Calculated properties

| Compound | Case | Method | Remark | Gas-phase electronic part of the Gibbs energy barrier at 25 °C [kJ/mol] | Continuum solvation part of the Gibbs energy barrier at 25 °C [kJ/mol] | Zero-point part of the Gibbs energy barrier at 25 °C [kJ/mol] | Thermal enthalpy part of the Gibbs energy barrier at 25 °C [kJ/mol] | Entropic (-TΔS) part of the Gibbs energy barrier at 25 °C [kJ/mol] |
|---|---|---|---|---|---|---|---|---|
| breaking of the Ti-O bond in a cluster model of TiO2, Ti(OH)3-OTi(OH)3, on reaction with H2PO4⁻ in the aqueous phase | 3 additional explicit H₂O, etchant at 1 mol L⁻¹, path starting with binding of the new group at the metal center | ωB97M-V/SMD//B3LYP-D4 | this method missed its lab check; the metal has fewer neighbors than in many solids, so may react far more easily than its film; the metal may hold too few waters; ωB97M-V's barriers on metals are below measured ones; forms with a further bridge, which can be much lower, were left out | 130.5 | -61.6 | -11.6 | -4.3 | 7.3 |
| aq. H2O2 oxidation of In(OH)2(H2O)-PH2 (In-P bond, InP cluster model) | explicit solvation by 3 extra waters, 1 molar etchant, oxidation in more than one elementary step | ωB97M-V/SMD//B3LYP-D4 | this method missed its lab check; probably too high, as this functional overestimates saddles with a long O-O bond; the metal has fewer neighbors than in many solids, so may react far more easily than its film; the metal may hold too few waters; ωB97M-V's barriers on metals are below measured ones | 188.2 | -43.2 | -11.1 | 4.7 | -11.0 |
| Ge–Si bond cleavage in GeH(OH)2-SiH3 (a cluster model of SiGe) by F⁻ in aqueous solution | 3 extra explicit H2O, [etchant] = 1 M, associative pathway | ωB97M-V/SMD//B3LYP-D4 | this method missed its lab check; ωB97M-V's barriers for Ge and SiGe are far above those from measured etch rates | -36.4 | 100.4 | 8.3 | -3.8 | 62.5 |
| aqueous-phase Si-N cleavage by HF + H3PO4 in Si(NH2)3-NH2 (SiN cluster model) | associative route in 1 M pre-associated etchant with 3 extra explicit solvent waters | ωB97M-V/SMD//B3LYP-D4 | this method missed its lab check; ωB97M-V's Si-N barriers are far below those from measured etch rates | 72.4 | 51.7 | -12.0 | 1.5 | -5.5 |
| aqueous reaction in which H2SO4 breaks the Sn-O bond of the Sn(CH3)(OH)2-OSn(OH)2CH3 cluster (a model for a tin-oxo metal oxide resist) | 3 more waters included explicitly, 1 mol dm⁻³ etchant with its components already associated, metal first takes up the new ligand | ωB97M-V/SMD//B3LYP-D4 | this method missed its lab check; the metal has fewer neighbors than in many solids, so may react far more easily than its film; the metal may hold too few waters; ωB97M-V's barriers on metals are below measured ones; forms with a further bridge, which can be much lower, were left out | 71.8 | -40.0 | -3.3 | -2.5 | 4.6 |
| the aqueous cleavage of the Zr-N bond of ZrF3-NHZr(OH)3 (a cluster model of the oxidised surface of a nitride of Zr) by HF2⁻ | 3 further explicit waters, etchant at 1 mol/L, a path on which the metal first binds the new group | ωB97M-V/SMD//B3LYP-D4 | this method missed its lab check; another path, with a much lower barrier, may be taken instead; the metal has fewer neighbors than in many solids, so may react far more easily than its film; the metal may hold too few waters; ωB97M-V's barriers on metals are below measured ones; forms with a further bridge, which can be much lower, were left out | 103.6 | -12.0 | -6.1 | 0.0 | -1.1 |
| aqueous cleavage of the Ti-O bond of Ti(OH)3-OSi(OH)3 (a cluster model of a silicate of Ti) by acid hydrolysis with H3O⁺ | hydrolysis reaction, 3 additional explicit waters, etchant concentration 1 mol/L | ωB97M-V/SMD//B3LYP-D4 | this method missed its lab check; the metal has fewer neighbors than in many solids, so may react far more easily than its film; the metal may hold too few waters; ωB97M-V's barriers on metals are below measured ones; forms with a further bridge, which can be much lower, were left out | -75.9 | 25.3 | 18.2 | -7.5 | 72.2 |
| Sn-O bond-breaking step in wet etching of SnO2 (modeled by the Sn(OH)2F-OSn(OH)3 cluster) by liquid water | hydrolysis in pure water, 3 additional explicit water molecules | ωB97M-V/SMD//B3LYP-D4 | this method missed its lab check; the metal has fewer neighbors than in many solids, so may react far more easily than its film; the metal may hold too few waters; ωB97M-V's barriers on metals are below measured ones; forms with a further bridge, which can be much lower, were left out | 9.5 | 36.1 | -2.2 | -1.8 | 2.9 |
| the aqueous cleavage of the Si-H bond of Si(GeH3)(SiH3)(OH)-H (a cluster model of SiGe) by HF2⁻ | 3 further explicit waters, etchant at 1 mol/L, associative path | ωB97M-V/SMD//B3LYP-D4 | this method missed its lab check | -78.8 | 77.3 | 0.7 | 0.2 | 52.6 |
| Si-N cleavage reaction in silicon nitride wet etching by aqueous HF2⁻ (model cluster Si(NH2)2(OH)-NHSiH3) | 3 extra explicit H2O, [etchant] = 1 M, associative pathway | ωB97M-V/SMD//B3LYP-D4 | this method missed its lab check; probably overstates the barrier, as another protonated group would leave first; ωB97M-V's Si-N barriers are far below those from measured etch rates | 52.1 | 26.4 | -2.7 | -2.9 | 9.0 |
| Si(OH)3-NH2 + H2O reaction in aqueous solution (Si–N cleavage, silicon nitride cluster model) | no further explicit waters, etchant at 1 mol/L, associative path | ωB97M-V/SMD//B3LYP-D4 | this method missed its lab check; ωB97M-V's Si-N barriers are far below those from measured etch rates | 112.5 | -53.3 | 6.6 | -3.7 | 28.1 |
| reaction SiF3-OSi(OH)3 + HF + HCl (aq, Si-O cleavage, SiO2 cluster model) | associative route in 1 M pre-associated etchant with 3 extra explicit solvent waters | ωB97M-V/SMD//B3LYP-D4 | this method missed its lab check | -13.3 | -35.8 | 15.9 | -2.6 | 63.7 |
| aqueous-phase hydrolysis of the Si-N linkage by H3O⁺ in the Si(CH3)2(NH2)-NHSiH3 cluster representing SiCN | 3 extra explicit H2O, [etchant] = 1 M, associative pathway | ωB97M-V/SMD//B3LYP-D4 | this method missed its lab check; ωB97M-V's Si-N barriers are far below those from measured etch rates | 45.8 | -6.1 | -0.8 | -8.3 | 16.5 |
| the aqueous cleavage of the Si-Si bond of Si(OH)3-SiH3 (a cluster model of silicon) by acid hydrolysis with H3O⁺ | 3 further explicit waters, etchant at 1 mol/L, associative path | ωB97M-V/SMD//B3LYP-D4 | this method missed its lab check; probably too high, as the hydronium must stay beside the bond | 231.8 | -154.3 | 7.5 | -4.7 | 59.1 |
| reaction in water in which H2O2, acting with the H3O⁺ cation, oxidizes the Ga–As bond of Ga(OH)2(H2O)-AsH2 (a molecular model of GaAs) | stepwise oxidation mechanism, with 3 additional explicit waters, etchant as a preformed complex at 1 M | ωB97M-V/SMD//B3LYP-D4 | this method missed its lab check; B3LYP-D4 and ωB97M-V disagree, so the saddle may be misplaced; probably too high, as this functional overestimates saddles with a long O-O bond; the metal has fewer neighbors than in many solids, so may react far more easily than its film; the metal may hold too few waters; ωB97M-V's barriers on metals are below measured ones | 155.6 | -18.3 | -13.7 | 2.8 | -5.0 |
| cleavage of the Si–N bond of the silicon nitride cluster model Si(NHSiH3)(OH)2-NHSiH3 by H3PO4 in aqueous solution | 3 extra explicit H2O, [etchant] = 1 M, associative pathway | ωB97M-V/SMD//B3LYP-D4 | this method missed its lab check; ωB97M-V's Si-N barriers are far below those from measured etch rates | -51.4 | 12.6 | 18.4 | -6.4 | 69.5 |